First-principles data

According to r²SCAN, Cl substituting for Si at the coincidence interface of B20 CoSi(001) with TiN(001) (substituting for Si 1.3 Å from the interface plane, one solute atom per 0.77 nm², matched at 4:9 surface cells, rotated by 0°, TiN strained by -2.4% and -2.4%) (remark: not checked against measurements; an idealized interface, with no sites tried inside the TiN; r2SCAN probably overstates its magnetism; the host has moments that may be an artifact; the interface was relaxed in a higher electronic state) has a bulk-to-segregation-site energy difference for the solute, substitutional in bulk CoSi as reference (negative = exothermic segregation) of -2.89 eV.